DFT results

At the HSE06 level, hexagonal V<sub>4</sub>LiCuC<sub>2</sub> (P-6m2) (remark: doubtful: it includes the strain energy of another functional's geometry) shows a heat of formation of -0.25 eV atom⁻¹. At the SevenNet-0 (machine-learned potential) level, YHf2N3 (P-3m1) (-2% uniaxial strain along [0001]) shows a strain energy per atom of 3.393 meV atom⁻¹ and an axial stress under uniaxial loading (tensile positive) of -4.248 GPa. According to SevenNet-0 (machine-learned potential), Cd3Ga3As3SeS2 (Cm) has a K<sub>0</sub> of 49 GPa. According to r2SCAN+D3(BJ), W2S3Te (P3m1) (-1% uniaxial strain along [11-20]) has an average strain perpendicular to the loading direction of 0.164 %. According to LDA, monoclinic Ag<sub>2</sub>HgSnSTe<sub>3</sub> (Cm) (pressurized to 8 GPa) has a cell volume per atom of 23.5 A^3/atom. According to AM05, orthorhombic CaGa<sub>2</sub>SiP<sub>2</sub>N<sub>2</sub> (Fmm2) has a calculated energy band gap of 0.00 eV. According to AM05, orthorhombic In<sub>4</sub>GaPAs<sub>4</sub> (Imm2) has a cell volume per atom of 26.6 A^3/atom. At the PBEsol level, trigonal Na<sub>2</sub>SrS<sub>2</sub> (P-3m1) shows a θ<sub>D</sub> from elastic constants of 336.7 K. At the SevenNet-0+D3(BJ) (machine-learned potential) level, monoclinic Sr<sub>5</sub>N<sub>2</sub>S<sub>2</sub> (C2/m) shows a K<sub>0</sub> of 42 GPa. According to HSE06, Cs2RbPF6 (Fm-3m) has a calculated direct gap E<sub>g</sub>,dir of 5.199 eV, a hole effective mass (harmonic mean over directions) of 1.840 m₀, a Hill shear modulus of 11.89 GPa, a Young's modulus E in the Hill approximation of 31.70 GPa, an elastic stiffness constant C<sub>11</sub> of 59.11 GPa and an elastic stiffness constant C<sub>12</sub> of 17.92 GPa. At the SevenNet-0 (machine-learned potential) level, triclinic Si<sub>2</sub>MoWO<sub>10</sub> (P-1) (remark: doubtful: the cell and its end members may not have kept one structure) shows a SiWO<sub>5</sub>–SiMoO<sub>5</sub> mixing energy (C2/c endmembers as reference) of 0.493 meV atom⁻¹. At the PET-OMat-S (machine-learned potential) level, orthorhombic Cu<sub>3</sub>Al (Imm2) (remark: without LO-TO splitting) shows a highest phonon wavenumber at q = 0 (without LO–TO splitting) of 302 cm-1.